When CH3F adsorbed on Mo(321) is calculated with detailed balance with unit sticking on optB88-vdW//rev-vdW-DF2 (remark: the same calculation in rev-vdW-DF2 missed its lab check on binding energies), the log10 of the desorption rate constant in s⁻¹ (200 °C) is 9.5, the log10 of the desorption rate constant in s⁻¹ (300 °C) is 10.3 and the log10 of the desorption rate constant in s⁻¹ (400 °C) is 10.9.
We ran detailed balance with unit sticking on rev-vdW-DF2 on HCHO adsorbed on Al/Co-terminated CoAl(110) (remark: this method missed its lab check on binding energies) and found that its log10 of the desorption rate constant in s⁻¹ (200 °C) is -0.6, its log10 of the desorption rate constant in s⁻¹ (300 °C) is 2.6 and its log10 of the desorption rate constant in s⁻¹ (400 °C) is 4.8.
We ran detailed balance with unit sticking on r²SCAN+rVV10//rev-vdW-DF2 on the CH3C(CH2)NH2 adsorbate on the Ni/Si-terminated NiSi(111) facet (remark: the same calculation in rev-vdW-DF2 missed its lab check on binding energies) and found that its log10 of the desorption rate constant in s⁻¹ (200 °C) is -8.5, its log10 of the desorption rate constant in s⁻¹ (300 °C) is -3.6 and its log10 of the desorption rate constant in s⁻¹ (400 °C) is -0.2.
When Ru(EtCp)2 adsorbed on Ru(0001) is calculated with detailed balance with unit sticking on r²SCAN+rVV10//rev-vdW-DF2 (remark: the same calculation in rev-vdW-DF2 missed its lab check on binding energies), the log10 of the desorption rate constant in s⁻¹ (200 °C) is -1.9, the log10 of the desorption rate constant in s⁻¹ (300 °C) is 1.5 and the log10 of the desorption rate constant in s⁻¹ (400 °C) is 3.8.
We ran detailed balance with unit sticking on optB88-vdW//rev-vdW-DF2 on cyclo[C(CH2CH3)CH2CH2CH2CH]/CoSi2(111) adsorption system (Si-terminated surface) (remark: the same calculation in rev-vdW-DF2 missed its lab check on binding energies) and found that its log10 of the desorption rate constant in s⁻¹ (200 °C) is 8.6, its log10 of the desorption rate constant in s⁻¹ (300 °C) is 10.0 and its log10 of the desorption rate constant in s⁻¹ (400 °C) is 10.9.
We ran detailed balance with unit sticking on r²SCAN+rVV10//rev-vdW-DF2 on HMe-amd adsorbed on Al/Rh-terminated RhAl(110) (HMe-amd: N,N'-dimethylacetamidine) (remark: the same calculation in rev-vdW-DF2 missed its lab check on binding energies) and found that its log10 of the desorption rate constant in s⁻¹ (200 °C) is 4.0, its log10 of the desorption rate constant in s⁻¹ (300 °C) is 6.8 and its log10 of the desorption rate constant in s⁻¹ (400 °C) is 8.7.
When HCHO on the Mo/Si-terminated (110) surface of tetragonal MoSi2 is calculated with detailed balance with unit sticking on optB88-vdW//rev-vdW-DF2 (remark: the same calculation in rev-vdW-DF2 missed its lab check on binding energies), the log10 of the desorption rate constant in s⁻¹ (200 °C) is -1.8, the log10 of the desorption rate constant in s⁻¹ (300 °C) is 1.6 and the log10 of the desorption rate constant in s⁻¹ (400 °C) is 3.9.
When Hhfac adsorbed on Ir(211) (Hhfac: hexafluoroacetylacetone (enol)) is calculated with detailed balance with unit sticking on r²SCAN+rVV10//rev-vdW-DF2 (remark: the same calculation in rev-vdW-DF2 missed its lab check on binding energies), the log10 of the desorption rate constant in s⁻¹ (200 °C) is -12.9, the log10 of the desorption rate constant in s⁻¹ (300 °C) is -7.3 and the log10 of the desorption rate constant in s⁻¹ (400 °C) is -3.5.
When AlCl3 adsorbed on Al-terminated γ-TiAl(110) is calculated with detailed balance with unit sticking on RPBE//rev-vdW-DF2 (remark: the same calculation in rev-vdW-DF2 missed its lab check on binding energies), the log10 of the desorption rate constant in s⁻¹ (200 °C) is 4.2, the log10 of the desorption rate constant in s⁻¹ (300 °C) is 6.3 and the log10 of the desorption rate constant in s⁻¹ (400 °C) is 7.7.
We ran detailed balance with unit sticking on optB88-vdW//rev-vdW-DF2 on the WOI/W(110) adsorption system (remark: the same calculation in rev-vdW-DF2 missed its lab check on binding energies) and found that its log10 of the desorption rate constant in s⁻¹ (200 °C) is -52.8, its log10 of the desorption rate constant in s⁻¹ (300 °C) is -40.3 and its log10 of the desorption rate constant in s⁻¹ (400 °C) is -31.5.
We ran detailed balance with unit sticking on rev-vdW-DF2 on the SiCl4 adsorbate on the Co/Si-terminated CoSi(100) facet (remark: this method missed its lab check on binding energies) and found that its log10 of the desorption rate constant in s⁻¹ (200 °C) is 9.9, its log10 of the desorption rate constant in s⁻¹ (300 °C) is 10.9 and its log10 of the desorption rate constant in s⁻¹ (400 °C) is 11.5.
We ran detailed balance with unit sticking on optB88-vdW//rev-vdW-DF2 on Al(pentane-2,4-dionato)I2 adsorbate on IrAl(110) with mixed Al/Ir termination (acac: acetylacetonate) (remark: the same calculation in rev-vdW-DF2 missed its lab check on binding energies; some starts fell apart, so it may be short-lived) and found that its log10 of the desorption rate constant in s⁻¹ (200 °C) is -3.7, its log10 of the desorption rate constant in s⁻¹ (300 °C) is 0.5 and its log10 of the desorption rate constant in s⁻¹ (400 °C) is 3.5.
We ran detailed balance with unit sticking on r²SCAN+rVV10//rev-vdW-DF2 on the CH3CH(CH3)CH3 adsorbate on the Al/Ni-terminated NiAl(110) facet (remark: the same calculation in rev-vdW-DF2 missed its lab check on binding energies) and found that its log10 of the desorption rate constant in s⁻¹ (200 °C) is 11.5, its log10 of the desorption rate constant in s⁻¹ (300 °C) is 12.0 and its log10 of the desorption rate constant in s⁻¹ (400 °C) is 12.4.
We ran detailed balance with unit sticking on rev-vdW-DF2 on NO on the Si-terminated C49-TiSi2(021) surface (a < c < b) (remark: this method missed its lab check on binding energies; the surface itself rearranges) and found that its log10 of the desorption rate constant in s⁻¹ (200 °C) is -11.5, its log10 of the desorption rate constant in s⁻¹ (300 °C) is -6.5 and its log10 of the desorption rate constant in s⁻¹ (400 °C) is -3.0.